Simulation summary

silver diffusion along the CSL heterointerface of Cu(111) and Al-terminated α-phase Al2O3(0001) (13:4 coincidence cell, rotation angle 13.9°, Al2O3 strained by -4.2% and -4.2%) was studied in r2SCAN (remark: this method missed its lab check; an idealized interface; metastable, as the host can rebuild around the defect; the cell's two interfaces act on each other across the thin layer), where its excess energy of interstitial or interstitialcy Ag over the most favorable Ag state there equals 0.82 eV.